Mo2O3 (space group R-3c, rhombohedral) by r²SCAN+U → formation enthalpy -1.93 eV/atom
AgSbTe4 (space group Cmcm, orthorhombic) by rev-vdW-DF2 → formation enthalpy 0.01 eV/atom
MoGe (space group P213, cubic) by r2SCAN → total magnetic moment per atom 0.00 μB per atom
Ta2YO5N (space group Pc, monoclinic) by HSE06, on the structure from HSEsol, of the electrons alone, at long wavelengths → refractive index n (HSE06) 2.226, birefringence at the HSE06 level 0.024
GaIn2Mg3As3Se3 (space group P3m1, trigonal) by HSE06 → atomic volume 26.6 Å³/atom
NbKO2 (space group P-6m2, hexagonal) by HSE06 → computed bandgap energy 1.81 eV
Cr3C2N (space group P-62m) by r2SCAN → total magnetic moment per atom 0.00 μB per atom
MnMg3O4 (space group Cmmm, orthorhombic) by r²SCAN+U → ρ_calc 4.08 g/cc, energy above the lowest-energy combination of other phases 21 meV atom⁻¹
Zr3Lu2O9 (space group P-1, triclinic) by r2SCAN → ρ_calc 7.41 g/cc, energy above the lowest-energy combination of other phases 32 meV atom⁻¹, energy of cohesion 7.40 eV/atom
(110) Al3Tl4Ge3O12F surface (space group P-43n, cubic) by r2SCAN → surface energy 1.03 J/m²
SnGe2O6 (space group P42/mnm) by r2SCAN → total magnetic moment per atom 0.00 μB per atom
KAsP2O7 (space group C2/c, monoclinic), no spin by r2SCAN → computed minimum direct energy gap 5.45 eV
Sn2In2Pt15Th (space group P4/mmm, tetragonal) by r²SCAN, with independent particles → Im(ñ) of the film at 193 nm 2.06, Re(ñ) of the film at 193 nm 2.00, layer thickness d (OD = 3, λ = 193 nm) 51 nm
chalcopyrite-type LiPN2 by r2SCAN → formation enthalpy -0.96 eV/atom
Sr6HoScB6O18 (space group R-3, rhombohedral) by HSE06 with spin-orbit coupling where it matters (remark: without spin-orbit coupling) → electron effective mass m* 1.02 m₀
AgMgLiSi (space group F-43m, cubic) by r²SCAN+rVV10, with independent particles → Im(ñ) of the film at 365 nm 4.05, Re(ñ) of the film at 365 nm 2.92